1. NbW$_{15}$Rh$_{48}$ (Fmm2): r2SCAN formation energy -0.30 eV per atom
2. Sm$_{16}$RuZn$_{7}$Sb$_{32}$ (I$\bar{4}$2m): r2SCAN+rVV10 formation energy -0.84 eV per atom
3. arsenic(III) oxide (P2$_{1}$): r2SCAN+D4 formation energy -1.29 eV per atom; vs experiment: As4O6 (monoclinic, P21/c): formation enthalpy -312.8 kcal/mol, or -1.356 eV/atom (298 K)
4. Sc$_{4}$ZrN$_{4}$ (R$\bar{3}$m): r2SCAN formation energy -1.90 eV per atom
5. Bi$_{2}$SnSe$_{4}$ (R$\bar{3}$m): HSE06+D3 formation energy -0.43 eV per atom
6. Ca$_{2}$Nb$_{8}$O$_{11}$ (I4/mmm): r2SCAN formation energy -2.46 eV per atom
7. LiDy$_{4}$S$_{5}$ (I4/m): r2SCAN+rVV10 formation energy -2.28 eV per atom
8. Cu$_{6}$TaNbTe$_{8}$ (P$\bar{4}$m2): r2SCAN+rVV10 formation energy -0.31 eV per atom
9. AlMoO4 (Cmmm): r2SCAN+U formation energy -2.55 eV per atom
10. Au$_{5}$In (R32): r2SCAN formation energy -0.10 eV per atom
11. La$_{2}$NiRh (Amm2): r2SCAN formation energy -0.53 eV per atom
12. full-Heusler ScPd$_{2}$Pb: r2SCAN formation energy -0.69 eV per atom